Formula	Space group	Case	Theory	Remark	Result
orthorhombic CaMg₂Te₃	Cmcm	-	HSEsol	-	calculated band-gap energy 2.13 eV
rhombohedral Sc₃AlN₄	R3̄m	-	r2SCANh	-	calculated band-gap energy 1.21 eV
orthorhombic Ba₂AlInO₅	Fmm2	-	HSE06	doubtful: it includes the strain energy of another functional's geometry	ΔE_mix vs. I4̄2m Ba₂In₂O₅ and I4̄2m Ba₂Al₂O₅ -3.250 meV atom⁻¹
rhombohedral Mg₂Hg₃STe₄	R3m	-	PET-OMat-S (machine-learned potential)	-	Voigt–Reuss–Hill shear modulus 9.75 GPa; Young's modulus E in the Hill approximation 26.79 GPa; C11 54.51 GPa; C12 26.88 GPa; C13 23.52 GPa; C33 60.08 GPa
rhombohedral W₂Si₃C₅	R3m	-	revTPSS	-	electronic density of states near the Fermi level (within about 0.2 eV) 0.279 states/eV per atom
monoclinic In₂GaAlAs₃P	Cm	(001) biaxial strain, ε = -1%	PBEsol	-	mean atomic volume 24.3 Å3/atom
tetragonal Ti₂ZrVGe₂	P4̄m2	-1.5% biaxial strain parallel to (001), zero out-of-plane strain	PBEsol+SOC	-	calculated band-gap energy 0.00 eV
Sc3InGa2N6	P3m1	-	TASK	-	calculated min. direct gap 1.915 eV
tetragonal TiIrAl₅	P4/mmm	-	r2SCAN	-	electronic density of states near the Fermi level (within about 0.2 eV) 0.396 states/eV per atom
monoclinic Si₂GeAl	Cm	-	r2SCAN	-	⟨d⟩ from the Al site to its 8 NNs 2.761 Å
tetragonal Hg₂PbGeP₄	I4̄	-	HSE06	-	ΔHf 0.08 eV/atom
Sb2InGaS6	R3	-	LDA	-	calculated band-gap energy 0.98 eV